Computed values

[r²SCAN] alpha-NaVO₃: nearest-neighbour bond length d(V–O) = 1.63 Å, nearest-neighbour bond length d(Na–O) = 2.31 Å
[r²SCAN] PaVCo2H6 [R-3m]: nearest-neighbour bond length d(Co–H) = 1.62 Å, nearest-neighbour bond length d(V–H) = 1.86 Å, nearest-neighbour bond length d(Pa–H) = 2.37 Å
[r²SCAN] AuNp(PO₄)₂ [P1̄, triclinic]: nearest-neighbour bond length d(P–O) = 1.50 Å, nearest-neighbour bond length d(Au–O) = 2.00 Å, nearest-neighbour bond length d(Np–O) = 2.13 Å
[r2SCAN+rVV10] C₂₆H₂₆S₂ [P1̄, triclinic]: nearest-neighbour bond length d(C–H) = 1.08 Å, nearest-neighbour C–C distance = 1.38 Å, nearest-neighbour bond length d(C–S) = 1.75 Å
[r²SCAN] BaInSn₃ [Cmcm, orthorhombic]: nearest-neighbour bond length d(In–Sn) = 2.87 Å, nearest-neighbour bond length d(Ba–Sn) = 3.79 Å
[r2SCAN+rVV10] CeTe4Br6 [C2/m]: nearest-neighbour Te–Te distance = 2.71 Å, nearest-neighbour bond length d(Ce–Br) = 2.75 Å
[r²SCAN] ThRhGeH [P4/nmm]: nearest-neighbour bond length d(Th–H) = 2.45 Å, nearest-neighbour bond length d(Rh–Ge) = 2.51 Å
[r²SCAN] TaNiPd₂ [I4/mmm, tetragonal]: nearest-neighbour Pd–Pd distance = 2.68 Å, nearest-neighbour bond length d(Ta–Ni) = 2.68 Å
[r²SCAN] Na2GeTeS4 [I-4]: nearest-neighbour bond length d(Ge–S) = 2.24 Å, nearest-neighbour bond length d(Te–S) = 2.72 Å, nearest-neighbour bond length d(Na–S) = 2.75 Å
[r2SCAN+rVV10] C17H15ClO3S [P-1]: nearest-neighbour bond length d(C–H) = 1.08 Å, nearest-neighbour bond length d(C–O) = 1.36 Å, nearest-neighbour C–C distance = 1.37 Å, nearest-neighbour bond length d(O–S) = 1.44 Å, nearest-neighbour bond length d(C–Cl) = 1.75 Å
[r²SCAN] V₅Mo₂Al [I4/mmm, tetragonal]: nearest-neighbour bond length d(V–Al) = 2.63 Å, nearest-neighbour bond length d(V–Mo) = 2.63 Å, nearest-neighbour V–V distance = 2.63 Å
[r²SCAN] Sc₃AsSe [P2₁/m, monoclinic]: nearest-neighbour bond length d(Sc–Se) = 2.66 Å, nearest-neighbour bond length d(Sc–As) = 2.74 Å
[r²SCAN] Zr₂WSi₂ [P4/mbm, tetragonal]: nearest-neighbour Si–Si distance = 2.42 Å, nearest-neighbour bond length d(W–Si) = 2.64 Å, nearest-neighbour bond length d(Zr–Si) = 2.66 Å
[r²SCAN] BaCa₂CuF₈ [P1̄, triclinic]: nearest-neighbour bond length d(Cu–F) = 1.85 Å, nearest-neighbour bond length d(Ca–F) = 2.28 Å, nearest-neighbour bond length d(Ba–F) = 2.53 Å
[r2SCAN+rVV10] C10H22Cl2CuN2 [C2]: nearest-neighbour bond length d(H–C) = 1.09 Å, nearest-neighbour bond length d(N–C) = 1.47 Å, nearest-neighbour bond length d(N–Cu) = 2.06 Å, nearest-neighbour bond length d(Cu–Cl) = 2.26 Å
[r²SCAN] La₂Ag₂SnSi [P3m1, trigonal]: nearest-neighbour bond length d(Ag–Si) = 2.71 Å, nearest-neighbour bond length d(Ag–Sn) = 2.72 Å, nearest-neighbour bond length d(La–Si) = 3.19 Å, nearest-neighbour bond length d(La–Ag) = 3.27 Å
[r²SCAN] NbIrZn [P6̄2m, hexagonal]: nearest-neighbour bond length d(Ir–Zn) = 2.62 Å, nearest-neighbour bond length d(Nb–Ir) = 2.72 Å
[r2SCAN+rVV10] NaInBr₂ [Fd3̄m, cubic]: nearest-neighbour bond length d(Na–Br) = 2.99 Å, nearest-neighbour bond length d(In–Br) = 3.27 Å
[r²SCAN] tetragonal LaNbO₄: nearest-neighbour bond length d(Nb–O) = 1.87 Å, nearest-neighbour bond length d(La–O) = 2.51 Å
[r²SCAN] La5Ru2Zn [I4/mcm]: nearest-neighbour bond length d(La–Ru) = 2.86 Å, nearest-neighbour bond length d(La–Zn) = 3.40 Å
[r²SCAN] PdIn4 [I4/mmm]: nearest-neighbour bond length d(Pd–In) = 2.76 Å
[r²SCAN] AgMgF₄ [P2₁/c, monoclinic]: nearest-neighbour bond length d(Mg–F) = 1.96 Å, nearest-neighbour bond length d(Ag–F) = 2.03 Å
[r2SCAN+rVV10] PtV₂Te₆ [C2/m, monoclinic]: nearest-neighbour bond length d(Pt–Te) = 2.60 Å, nearest-neighbour bond length d(V–Te) = 2.72 Å
[r²SCAN] Zr₆CuAg [I4/mmm, tetragonal]: nearest-neighbour bond length d(Zr–Ag) = 2.94 Å, nearest-neighbour bond length d(Zr–Cu) = 2.94 Å, nearest-neighbour Zr–Zr distance = 3.17 Å
[r2SCAN+rVV10] Cs4RbKBi2 [P-6m2]: nearest-neighbour bond length d(K–Bi) = 3.68 Å, nearest-neighbour bond length d(Rb–Bi) = 3.68 Å, nearest-neighbour Cs–Cs distance = 3.97 Å
[r²SCAN] Ti₂NiZn₂ [P4/nmm, tetragonal]: nearest-neighbour bond length d(Ni–Zn) = 2.51 Å, nearest-neighbour bond length d(Ti–Ni) = 2.54 Å, nearest-neighbour Zn–Zn distance = 2.62 Å, nearest-neighbour bond length d(Ti–Zn) = 2.74 Å
[r2SCAN+rVV10] RbPbInCl₄ [I4mm, tetragonal]: nearest-neighbour bond length d(In–Cl) = 2.65 Å, nearest-neighbour bond length d(Pb–Cl) = 2.73 Å, nearest-neighbour bond length d(Rb–Cl) = 3.15 Å
[r2SCAN+rVV10] Ba₃Zn₂As₂P₂ [C2/m, monoclinic]: nearest-neighbour As–As distance = 2.46 Å, nearest-neighbour bond length d(Zn–P) = 2.47 Å, nearest-neighbour bond length d(Ba–P) = 3.15 Å
[r2SCAN+rVV10] La₆Sb₅Te [C2/m, monoclinic]: nearest-neighbour bond length d(La–Sb) = 3.22 Å, nearest-neighbour bond length d(La–Te) = 3.30 Å
[r2SCAN+rVV10] Rb₂Ga₂P₂S₉ [Pmn2₁, orthorhombic]: nearest-neighbour bond length d(P–S) = 1.97 Å, nearest-neighbour bond length d(Ga–S) = 2.21 Å, nearest-neighbour bond length d(Rb–S) = 3.39 Å
[r²SCAN] LaCoIrGe₂ [I4̄m2, tetragonal]: nearest-neighbour bond length d(Co–Ge) = 2.43 Å, nearest-neighbour bond length d(Ir–Ge) = 2.43 Å, nearest-neighbour bond length d(La–Ge) = 3.28 Å
[r2SCAN+rVV10] BaLaCuTeSe₂ [Pnma, orthorhombic]: nearest-neighbour bond length d(Cu–Se) = 2.49 Å, nearest-neighbour bond length d(Cu–Te) = 2.59 Å, nearest-neighbour bond length d(La–Se) = 3.04 Å, nearest-neighbour bond length d(Ba–Se) = 3.33 Å